formula  case  functional  remark  bulk-based electron affinity of the surface with the higher vacuum level [eV]  electron affinity from the bulk CBM at the surface with the lower vacuum level [eV]
isolated slab with 7 metal-atom layers built from bulk P21/c HfO2 in the (011) orientation  bare  HSE06 on r2SCAN+rVV10 geometries  not checked against measurements; the k-mesh can miss a band edge  1.89  1.38